Calculated properties

| formula | symmetry | theory | result |
|---|---|---|---|
| GaRb$_{2}$As$_{2}$ | P2$_{1}$/c | r2SCAN+rVV10 | DOS effective mass m$_{d}$* of the conduction band 0.98 m0; effective density of states in the conduction band at 300 K 2.4e+19 per cm³; energy distance from the lowest conduction band to the next 0.01 eV; effective mass of holes 1.7 m0; hole density-of-states effective mass 2.4 m0; effective DOS N$_{v}$ (T = 300 K) 9.6e+19 per cm³ |
| TaNb2Pd | Cmmm | r2SCAN | unscreened free-electron (Drude) plasma energy 5.85 eV; minimum principal-axis bare plasma energy ħω_p,min 4.68 eV; position of the lowest plasmon resonance 13.02 eV; quasi-static Q$_{LSPR}$ (−ε$_{1}$/ε$_{2}$) at 633 nm 0.35; α$_{s}$ (opaque sample) 33 %; daylight transmission at 10 nm thickness 18 % |